- Ni8Zn3In3Sn10 (R3m, No. 160): r²SCAN density 8.15 g/cm³, energy above competing phases 16 meV/atom, cohesive energy 3.56 eV/atom, states at Fermi level 0.36 per eV per atom
- BaPt50 (I4/m, No. 87): r²SCAN density 20.60 g/cm³, energy above competing phases 93 meV/atom, cohesive energy 5.58 eV/atom, states at Fermi level 1.60 per eV per atom
- Nb3Ir (Pm-3n): r²SCAN density 11.46 g/cm³, energy above competing phases -115 meV/atom, cohesive energy 7.09 eV/atom, states at Fermi level 0.54 per eV per atom; vs expt.: density 11.52 g/cm³
- PtTlPb (F-43m, No. 216): r2SCAN+rVV10 density 13.67 g/cm³, energy above competing phases 17 meV/atom, cohesive energy 4.03 eV/atom, states at Fermi level 0.38 per eV per atom
- La4O4(O2)3 (C2/m, No. 12): r²SCAN density 5.52 g/cm³, energy above competing phases 88 meV/atom, cohesive energy 5.76 eV/atom
- W8CuSi15 (P4mm): r²SCAN density 10.08 g/cm³, cohesive energy 5.98 eV/atom, states at Fermi level 0.262 per eV per atom
- RbW2O6 (Fd-3m, No. 227): r²SCAN density 6.67 g/cm³, energy above competing phases 44 meV/atom, cohesive energy 6.06 eV/atom, states at Fermi level 0.51 per eV per atom
- NbSiSe3 (R-3): r2SCAN+rVV10 density 5.15 g/cm³, energy above competing phases 131 meV/atom, cohesive energy 4.59 eV/atom
- Hf23In12 (P-62m), no spin: r²SCAN density 11.84 g/cm³, cohesive energy 5.15 eV/atom, states at Fermi level 0.856 per eV per atom
- Co2AlGe (Pmma, No. 51): r²SCAN density 7.76 g/cm³, energy above competing phases 75 meV/atom, cohesive energy 4.48 eV/atom, states at Fermi level 0.28 per eV per atom
- CsCu2Sb (C2/m, No. 12): r2SCAN+rVV10 density 5.37 g/cm³, energy above competing phases 163 meV/atom, cohesive energy 3.10 eV/atom, states at Fermi level 0.22 per eV per atom
- Zn7Al22O40 (P1, No. 1): r²SCAN density 4.33 g/cm³, energy above competing phases 28 meV/atom, cohesive energy 5.93 eV/atom
- KLa3GeTe3 (I4132): r2SCAN+rVV10 density 5.43 g/cm³, energy above competing phases 28 meV/atom, cohesive energy 4.74 eV/atom
- Ta17S2 (I4/mmm): r2SCAN+rVV10 density 15.59 g/cm³, energy above competing phases 22 meV/atom, cohesive energy 8.01 eV/atom, states at Fermi level 0.96 per eV per atom
- Rb8Zn8Mo12O47(O2) (P1, No. 1): r²SCAN density 4.28 g/cm³, energy above competing phases 26 meV/atom, cohesive energy 4.97 eV/atom
- NaTl2CrF6 (Fm-3m, No. 225): r2SCAN+U density 6.66 g/cm³, energy above competing phases -38 meV/atom
- MnSn (Pnma): r²SCAN density 7.23 g/cm³, energy above competing phases 76 meV/atom, cohesive energy 3.22 eV/atom, states at Fermi level 0.41 per eV per atom
- barium titanium selenide (Cmc21, No. 36): r²SCAN density 5.31 g/cm³, cohesive energy 4.62 eV/atom, states at Fermi level 0.044 per eV per atom
- Sr7CuBi2 (Cmc21, No. 36): r2SCAN+rVV10 density 4.47 g/cm³, energy above competing phases 69 meV/atom, cohesive energy 2.81 eV/atom, states at Fermi level 0.15 per eV per atom
- CsY10Ni8Bi8Te4 (Pm, No. 6): r2SCAN+rVV10 density 7.25 g/cm³, energy above competing phases 23 meV/atom, cohesive energy 4.62 eV/atom, states at Fermi level 0.10 per eV per atom
- CsCoGaRuO6 (C2221, No. 20): r2SCAN+rVV10 density 4.89 g/cm³, energy above competing phases 54 meV/atom, cohesive energy 4.81 eV/atom
- Sn4SF6 (R3, No. 146): r2SCAN+rVV10 density 4.98 g/cm³, energy above competing phases 58 meV/atom, cohesive energy 4.06 eV/atom
- sillenite-type Bi12AlO20: r²SCAN density 9.19 g/cm³, energy above competing phases 31 meV/atom, cohesive energy 4.06 eV/atom, states at Fermi level 0.38 per eV per atom
- LiAgF4 (Cmc21): r2SCAN+rVV10 density 4.45 g/cm³, energy above competing phases 51 meV/atom, cohesive energy 3.23 eV/atom
- CuP15 (P-1, No. 2): r²SCAN density 2.56 g/cm³, cohesive energy 3.45 eV/atom
- TlScSiSeS3 (P21, No. 4): r²SCAN density 4.43 g/cm³, energy above competing phases 35 meV/atom, cohesive energy 4.35 eV/atom
- Pb2GeO6 (P321, No. 150): r²SCAN density 8.81 g/cm³, energy above competing phases 12 meV/atom, cohesive energy 4.20 eV/atom
- ordered In0.2Ga0.8N (I-4, No. 82): r²SCAN density 6.35 g/cm³, energy above competing phases 29 meV/atom, cohesive energy 4.28 eV/atom
- MoP2O6 (C2/c, No. 15): r2SCAN+U density 3.24 g/cm³, energy above competing phases 148 meV/atom
- KNiVS4 (P42/mnm, No. 136): r2SCAN+U+rVV10 density 2.69 g/cm³
- BaPdCd (P4/nmm, No. 129): PBEsol density 7.39 g/cm³, states at Fermi level 0.40 per eV per atom
- HgAl2SiO6 (P21/c, No. 14): r²SCAN density 5.80 g/cm³, energy above competing phases 52 meV/atom, cohesive energy 5.53 eV/atom